Crystal, Symmetry, Method, Average Bader volume of Sc [Å^3], Average Bader volume of Ti [Å^3], Average Bader volume of Rh [Å^3], Average Bader volume of Ir [Å^3]
IrRhScTi, "F-43m, No. 216", r2SCAN meta-GGA, 9.3, 9.7, 19.9, 23.8